Calculated properties

Pd2TiIn [Fm-3m] was studied in r2SCAN, where its mean atomic volume equals 16 A^3/atom.

Y12Ni6Pt [Im-3, cubic] was studied in r2SCAN, where its plasma frequency equals 1.33 eV, its Fermi-surface rms average of vF equals 1.30 ×10⁵ m/s, its figure of merit ρ0λ equals 40.7 ×10⁻¹⁶ Ω m² and its spin polarization of the current equals -19 %.

Within r²SCAN+U+rVV10, RbNaCoBr4 [P21/m, monoclinic] is found to have an electron effective mass of 44.00 m_e.

Within r2SCAN, V3FeRh4 [Pmc21] is found to have a N_3d(EF) of V in states/(eV·V atom) of 0.74, a N_3d(EF) of Fe in states/(eV·Fe atom) of 0.22 and a N_4d(EF) of Rh in states/(eV·Rh atom) of 0.25.

CaScNi2Ga [Imm2, orthorhombic] was studied in r2SCAN, where its magnitude of e²qQ/h at the Sc site equals 13.7 MHz, its highest-frequency Sc NQR line equals 2.87 MHz, its Vzz(Ni) equals -4.20 ×10²¹ V/m², its Ni quadrupolar asymmetry parameter ηQ equals 0.91, its magnitude of e²qQ/h at the Ni site equals 16.5 MHz and its highest-frequency Ni NQR line equals 9.30 MHz.

ScAl5 [Cmmm] was studied in r2SCAN, where its C_abs/V of a small sphere in water (400–700 nm) equals 8.0 μm²/μm³ and its C_abs/V of a small sphere in water (700–1350 nm) equals 2.8 μm²/μm³.

Fr2NaCoH6 [P-3m1, trigonal] was studied in r2SCAN, where its K0 equals 13 GPa.

Within r2SCAN, W4FeIr5 [P4/mmm, tetragonal] is found to have a shortest Fe–Ir bond length of 2.63 Å and a shortest W–Ir bond length of 2.73 Å.

cordylite (NaBaCe2(CO3)4F) was studied in r²SCAN+U, where its Vzz(Na) equals -0.84 ×10²¹ V/m², its Na quadrupolar asymmetry parameter ηQ equals 0.00, its magnitude of e²qQ/h at the Na site equals 2.12 MHz, its highest-frequency Na NQR line equals 1.06 MHz, its Vzz(Ba) equals 8.44 ×10²¹ V/m² and its Ba quadrupolar asymmetry parameter ηQ equals 0.00.

Within r2SCAN, Mg2IrZn [Cmcm, orthorhombic] is found to have a ρλ along the worst axis of 28.3 ×10⁻¹⁶ Ω m².

Within r2SCAN, LaTeF [P63/mmc] is found to have a hole effective mass mh* in the (001) plane of 0.86 m_e and a c-axis hole effective mass of 1.1 m_e.

Within r2SCAN, HfNbAg [P4/nmm, tetragonal] is found to have a reflectance (λ = 450 nm) of 56 %, a reflectance (λ = 550 nm) of 57 %, a reflectance (λ = 633 nm) of 53 % and a reflectance (λ = 650 nm) of 53 %.

MnFeB2 [Pmn21] was studied in r2SCAN, where its Vzz(Mn) equals 1.76 ×10²¹ V/m², its Mn quadrupolar asymmetry parameter ηQ equals 0.52, its magnitude of e²qQ/h at the Mn site equals 14.1 MHz, its highest-frequency Mn NQR line equals 4.02 MHz, its Vzz(Fe) equals 1.16 ×10²¹ V/m² and its Fe quadrupolar asymmetry parameter ηQ equals 0.75.

V6BP2 [P-62m, hexagonal] was studied in r2SCAN, where its imaginary part of the interband dielectric function at 3 eV equals 23 and its imaginary part of the interband dielectric function at 5 eV equals 9.6.

CuAs7PS7Cl [P21/c] was studied in r²SCAN+rVV10, where its average QTAIM atomic volume of Cu equals 14.0 Å^3, its average QTAIM atomic volume of As equals 24.6 Å^3, its average QTAIM atomic volume of P equals 14.8 Å^3, its average QTAIM atomic volume of S equals 28.3 Å^3 and its average QTAIM atomic volume of Cl equals 26.7 Å^3.

Within r2SCAN, Ag2SnSe2 [R-3m, rhombohedral] is found to have a band center ε_4p − EF of occupied Se states of -3.51 eV.

Within r²SCAN+rVV10, C14H10BrN3O3 [P1, triclinic] is found to have an average net Bader charge per C atom of 0.16 e, an average net Bader charge per H atom of 0.14 e, an average net Bader charge per O atom of -0.75 e, an average net Bader charge per N atom of -0.44 e and an average net Bader charge per Br atom of -0.07 e.

Cs2MgCrS4 [Fddd, orthorhombic] was studied in r²SCAN+rVV10, where its electron m* (∥ a) equals 3.7 m_e and its b-axis electron effective mass equals 10 m_e.

Sr2CuPtO6 [P21/c, monoclinic] was studied in r²SCAN+U, where its net magnetic moment μ equals 0.3 μB per atom.

Ti4GeSb7 [Pm, monoclinic] was studied in r2SCAN, where its shortest Ti–Ge bond length equals 2.72 Å, its shortest Ge–Sb bond length equals 2.77 Å and its shortest Ti–Sb bond length equals 2.82 Å.

Am3TaO6Cl3 [P63/m] was studied in r2SCAN, where its shortest Ta–O bond length equals 1.99 Å, its shortest Am–O bond length equals 2.34 Å and its shortest Am–Cl bond length equals 2.95 Å.

Within r2SCAN, AuSn4SeS2 [P2/m, monoclinic] is found to have an imaginary part of the interband dielectric function at 3 eV of 16 and an imaginary part of the interband dielectric function at 5 eV of 5.7.

Ca3Mg2Sb4 [C2/m, monoclinic] was studied in r²SCAN+rVV10, where its fraction of incident sunlight absorbed by an opaque specimen equals 66 %, its visible transmittance T_vis at a film thickness of 10 nm equals 41 %, its spectral extent of optical hyperbolicity equals 0.07 eV and its ⟨ε2^inter⟩ (800–2500 nm) equals 1.8.

CeAuSiH [P-3m1, trigonal] was studied in r2SCAN, where its shortest Si–H bond length equals 1.68 Å, its shortest Au–Si bond length equals 2.49 Å, its shortest Ce–H bond length equals 2.53 Å and its shortest Ce–Au bond length equals 3.18 Å.

La3YSb4 [Cmmm, orthorhombic] was studied in r²SCAN+rVV10, where its C44 equals 22.6 GPa, its C55 equals 63.3 GPa and its C66 equals 22.5 GPa.

KNiIrCl6 [P312, trigonal] was studied in r²SCAN+U+rVV10 shifted to the HSE06 gap, where its n(0) equals 1.85, its high-frequency dielectric constant equals 3.44, its index of refraction at 589 nm equals 1.90, its static electronic birefringence equals 0.061, its refractive-index anisotropy at 589 nm equals 0.075 and its Abbe number equals 26.

Ba6PI3Br2 [C2/m] was studied in r²SCAN+rVV10, where its Ba 5p orbital occupancy per atom equals 5.9, its band center ε_5p − EF of occupied Ba states equals -14.97 eV, its P 3p orbital occupancy per atom equals 4.9, its band center ε_3p − EF of occupied P states equals -2.46 eV, its I 5p orbital occupancy per atom equals 5.7 and its band center ε_5p − EF of occupied I states equals -5.57 eV.

Fe2Pt5Ga [Pbam, orthorhombic] was studied in r2SCAN, where its Vzz(Fe) equals 5.99 ×10²¹ V/m², its Fe quadrupolar asymmetry parameter ηQ equals 0.47, its Vzz(Ga) equals 5.15 ×10²¹ V/m², its Ga quadrupolar asymmetry parameter ηQ equals 0.14, its magnitude of e²qQ/h at the Ga site equals 21.3 MHz and its highest-frequency Ga NQR line equals 10.7 MHz.

La6RhAu2C [P21/c, monoclinic] was studied in r2SCAN, where its average QTAIM atomic volume of La equals 26.4 Å^3, its average QTAIM atomic volume of Rh equals 30.3 Å^3, its average QTAIM atomic volume of Au equals 39.5 Å^3 and its average QTAIM atomic volume of C equals 19.1 Å^3.

Within r2SCAN, Lu2Si2O7 [C2/m] is found to have a C44 of 90.7 GPa, a C55 of 93.0 GPa, a C66 of 60.3 GPa, a C15 of -21.3 GPa, a C25 of 40.5 GPa and a C35 of 14.9 GPa.

NdIr2B2 [Fddd, orthorhombic] was studied in r2SCAN, where its C44 equals 46.4 GPa, its C55 equals 104 GPa and its C66 equals 65.6 GPa.

Within r²SCAN+U shifted to the HSE06 gap, TlMnZrF7 [Cmcm, orthorhombic] is found to have a lowest photon energy with direct absorption coefficient α_dir ≥ 1 μm⁻¹ of 5.91 eV, a calculated offset of the absorption onset above the band gap of 0.18 eV, a lowest photon energy with direct absorption coefficient α_dir ≥ 10 μm⁻¹ of 6.99 eV, a linear absorption coefficient (direct transitions, 589 nm) of 0.00 per μm and a theoretical maximum power conversion efficiency of a 0.5 μm thick solar cell from direct absorption of 0.0 %.